gaseous SnH3(iPr)⁻, doublet, anion of: trihydrido(isopropyl)tin; ωB97X-D3(BJ) (remark: the ion is at best metastable); Sn partial atomic charge (Hirshfeld) -0.07 e; least positive Hirshfeld partial charge on a single terminal hydrogen at the tin center -0.20 e; max q_Hirshfeld(terminal H on central Sn) -0.17 e; total Hirshfeld charge of the CH(CH₃)₂ moiety -0.36 e; Sn Hirshfeld spin population 0.53; lowest Hirshfeld atomic spin population of any monatomic H ligand on the central Sn 0.01
gaseous SnMe2(OH)⁺, singlet, cation of: hydroxodimethyltin; ωB97X-D3(BJ); Sn partial atomic charge (Hirshfeld) 0.93 e; sum of Hirshfeld atomic charges within each CH3 ligand 0.10 e; total Hirshfeld charge on the hydroxido ligand -0.12 e
gaseous SnMe(OMe)2⁻, singlet, anion of: dimethoxo(methyl)tin; ωB97X-D3(BJ); Sn partial atomic charge (Hirshfeld) 0.15 e; net Hirshfeld charge on the Me ligand -0.29 e; net charge of each methoxo ligand from Hirshfeld analysis -0.43 e
gaseous SnH3(vinyl)⁻, doublet, anion of: trihydrido(vinyl)tin; ωB97X-D3(BJ) (remark: the ion is at best metastable); Sn partial atomic charge (Hirshfeld) -0.06 e; least positive Hirshfeld partial charge on a single terminal hydrogen at the tin center -0.21 e; max q_Hirshfeld(terminal H on central Sn) -0.16 e; Hirshfeld group charge q(CH=CH₂) -0.41 e; Sn Hirshfeld spin population 0.53; lowest Hirshfeld atomic spin population of any monatomic H ligand on the central Sn 0.00
gaseous SnMe3(OSiH3), name: trimethyl(siloxo)tin; ωB97X-D3(BJ); Sn partial atomic charge (Hirshfeld) 0.62 e; sum of Hirshfeld atomic charges within each CH3 ligand -0.09 e; Hirshfeld charge on the siloxo ligand -0.34 e
gaseous SnCl3(NCO), name: trichloro(isocyanato)tin; ωB97X-D3(BJ); Sn partial atomic charge (Hirshfeld) 0.66 e; Hirshfeld atomic charge of each Cl -0.14 e; Hirshfeld charge on the isocyanato ligand -0.24 e
gaseous Sn(allyl)⁻, triplet, rearranged, anion of: (allyl)tin; ωB97X-D3(BJ); Sn partial atomic charge (Hirshfeld) -0.54 e; Sn Hirshfeld spin population 1.82
gaseous SnCl2(OH), name: dichloro(hydroxo)tin; ωB97X-D3(BJ); Sn partial atomic charge (Hirshfeld) 0.56 e; least positive Hirshfeld charge at a single Cl center -0.20 e; highest Hirshfeld charge on any Cl atom -0.17 e; total Hirshfeld charge on the hydroxido ligand -0.19 e; Sn Hirshfeld spin population 0.58; lowest Hirshfeld atomic spin density among the Cl atoms 0.14
gaseous SnMe2F⁻, singlet, anion of: fluorodimethyltin; ωB97X-D3(BJ); Sn partial atomic charge (Hirshfeld) 0.03 e; sum of Hirshfeld atomic charges within each CH3 ligand -0.30 e; F partial atomic charge (Hirshfeld) -0.41 e
gaseous SnMe3(OSiMe3)⁻, doublet, anion of: trimethyl(trimethylsiloxo)tin; ωB97X-D3(BJ) (remark: the ion is at best metastable); Sn partial atomic charge (Hirshfeld) 0.34 e; least positive Hirshfeld (stockholder) charge on one coordinated methyl group -0.29 e; highest Hirshfeld charge on any one methyl ligand -0.24 e; Hirshfeld charge on the trimethylsiloxo ligand -0.58 e; Sn Hirshfeld spin population 0.52; lowest Hirshfeld ligand spin population ρs(CH3) 0.03
gaseous SnH2Et⁺, singlet, cation of: ethyldihydridotin; ωB97X-D3(BJ); Sn partial atomic charge (Hirshfeld) 0.89 e; Hirshfeld charge per terminal H on the central Sn atom -0.01 e; Hirshfeld fragment charge of C2H5 0.13 e
gaseous Sn(O)Me⁻, singlet, anion of: methyloxotin; ωB97X-D3(BJ); Sn partial atomic charge (Hirshfeld) 0.00 e; O partial atomic charge (Hirshfeld) -0.66 e; net Hirshfeld charge on the Me ligand -0.34 e